DFT results

According to DFT (r2SCAN), Ba(BrO₃)₂ [No. 15] has a density of 3.99 g/cm³, an energy above competing phases of 119 meV/atom and a cohesive energy of 3.16 eV/atom.
At the DFT (r2SCAN) level, Ba₅NiCuAg₃ [No. 36] shows a density of 5.47 g/cm³, a cohesive energy of 2.85 eV/atom and a states at Fermi level of 0.72 per eV per atom.
At the DFT (r2SCAN) level, RbCu₄Sn₂ [No. 166] shows a density of 6.33 g/cm³, a cohesive energy of 3.31 eV/atom and a states at Fermi level of 0.254 per eV per atom.
According to r2SCAN+rVV10, Y2CuO2Cl3 [P3m1] has a density of 4.06 g/cm³, an energy above competing phases of 39 meV/atom and a cohesive energy of 5.56 eV/atom.